Calculated properties

| formula | symmetry | case | theory | remark | defect formation energy [eV] |
|---|---|---|---|---|---|
| tetragonal ordered Hf0.5Ti0.5NiCuGa | P-4m2, tetragonal | neutral Ti vacancy, relative to the pure elements, supercell of 32 atoms | DFT-PBEsol | - | 0.4 |
| Ba5GaSi2 | I4/mcm | neutral Si interstitial, 32-atom cell, from the pure elements | DFT-HSE06 | doubtful: it includes the strain energy of another functional's geometry | 0.2 |
| Hf2Co2Pt2ZnAl | P-4m2 | neutral Hf-on-Pt antisite, 32-atom cell, from the pure elements | DFT-r2SCAN | doubtful | 4.2 |
| rhombohedral cobalt manganese oxide CoMnO3 | R-3, rhombohedral | neutral Mn vacancy, relative to the pure elements, supercell of 40 atoms | DFT-r2SCAN | - | 6.3 |
| trigonal tin platinum selenide Sn4PtSe10 | P-3m1, trigonal | neutral Sn vacancy (site 2 of 2), relative to the pure elements, supercell of 45 atoms | PET-OMAD-S (machine-learned potential) | doubtful: it includes the strain energy of another functional's geometry | 4.2 |
| monoclinic yttrium scandium hafnium nitride YSc2Hf3N6 | C2/m, monoclinic | neutral Hf vacancy (site 2 of 2), relative to the pure elements, supercell of 36 atoms | MACE-MPA-0 (machine-learned potential) | - | 3.3 |
| monoclinic strontium titanium oxide SrTi2O5 | C2, monoclinic | neutral Ti vacancy (site 1 of 3), relative to the pure elements, supercell of 48 atoms | DFT-PBEsol | - | 11.9 |
| orthorhombic YCu3Al2 intermetallic | Cmcm, orthorhombic | neutral Y-on-Al antisite defect, relative to the pure elements, supercell of 24 atoms | DFT-PBEsol | - | 2.0 |
| hexagonal Mg6YAg4 intermetallic | P-6m2, hexagonal | neutral Mg vacancy (4-fold site), relative to the pure elements, supercell of 33 atoms | GAM | - | 0.7 |
| triclinic ZnMnSiO5 | P-1, triclinic | neutral O vacancy (site 5 of 5), relative to the pure elements, supercell of 32 atoms | DFT-HSE06 | not the ground state; doubtful: it includes the strain energy of another functional's geometry | 1.3 |
| orthorhombic ordered Hf0.125Ti0.875N | Cmmm, orthorhombic | neutral N interstitial, relative to the pure elements, supercell of 32 atoms | DFT-PBEsol | - | 3.7 |
| rhombohedral sodium lithium thallium chloride Na2LiTlCl6 | R3, rhombohedral | neutral Cl vacancy (site 1 of 2), relative to the pure elements, supercell of 40 atoms | DFT (LDA) | doubtful: it includes the strain energy of another functional's geometry | 2.0 |
| Sr8Pd5Au | I-4 | neutral Sr vacancy (next to 3 Pd), 28-atom cell, from the pure elements | DFT-HSE06 | doubtful: it includes the strain energy of another functional's geometry | 1.3 |
| monoclinic Cd5ZnS3Se3 | Cm, monoclinic | neutral Cd vacancy (site 2 of 5), relative to the pure elements, supercell of 24 atoms | DFT-HSE06 | doubtful: it includes the strain energy of another functional's geometry | 4.3 |
| monoclinic ordered Zn2Sn0.5Ge0.5O4 | C2/m, monoclinic | neutral Zn vacancy (6-fold site), relative to the pure elements, supercell of 28 atoms | DFT-PBEsol | - | 5.4 |
| tetragonal MgPd2Ga intermetallic | P4/mmm, tetragonal | neutral Mg-on-Pd antisite defect, relative to the pure elements, supercell of 32 atoms | DFT-HSE06 | doubtful: it includes the strain energy of another functional's geometry | 1.6 |